r2SCAN gives La<sub>2</sub>Pd<sub>4</sub>Al<sub>3</sub>Ge (P-4m2, tetragonal) a permittivity at 633 nm (ε1) of -7.5 and a permittivity at 633 nm (ε2) of 14.
r2SCAN predicts that PtInGa (Pnma, orthorhombic) has a permittivity at 633 nm (ε1) of -13 and a permittivity at 633 nm (ε2) of 6.5.
r2SCAN predicts that Y<sub>2</sub>Pd<sub>2</sub>Pt<sub>4</sub>Si (I4/mmm, tetragonal) has a permittivity at 633 nm (ε1) of -1.9 and a permittivity at 633 nm (ε2) of 23.
r2SCAN predicts that BaMgPd<sub>2</sub>Ga<sub>2</sub> (P-3m1, trigonal) has a permittivity at 633 nm (ε1) of -3.5 and a permittivity at 633 nm (ε2) of 16.
r2SCAN predicts that Ti5MoIr4 (P4/mmm) has a permittivity at 633 nm (ε1) of 3.0 and a permittivity at 633 nm (ε2) of 25.
r2SCAN predicts that YPd7Bi2 (I4/mmm) has a permittivity at 633 nm (ε1) of 1.8 and a permittivity at 633 nm (ε2) of 25.
r2SCAN gives Sc<sub>2</sub>GaGe (Amm2, orthorhombic) a permittivity at 633 nm (ε1) of 7.3 and a permittivity at 633 nm (ε2) of 12.
r2SCAN predicts that Mg<sub>5</sub>Pd<sub>10</sub>Si<sub>16</sub> (F-43m, cubic) has a permittivity at 633 nm (ε1) of 11 and a permittivity at 633 nm (ε2) of 22.
r2SCAN gives LaSc<sub>3</sub>Au<sub>2</sub> (Pmc2<sub>1</sub>, orthorhombic) a permittivity at 633 nm (ε1) of -3.1 and a permittivity at 633 nm (ε2) of 15.
r2SCAN gives LaAu<sub>3</sub>Al<sub>2</sub> (Cmcm, orthorhombic) a permittivity at 633 nm (ε1) of 0.54 and a permittivity at 633 nm (ε2) of 19.
r2SCAN predicts that Ti<sub>2</sub>NbRh<sub>2</sub>Al<sub>5</sub> (P4/mbm, tetragonal) has a permittivity at 633 nm (ε1) of 1.5 and a permittivity at 633 nm (ε2) of 25.
r2SCAN gives Zr<sub>6</sub>Bi<sub>2</sub>Te (Amm2, orthorhombic) a permittivity at 633 nm (ε1) of -1.1 and a permittivity at 633 nm (ε2) of 26.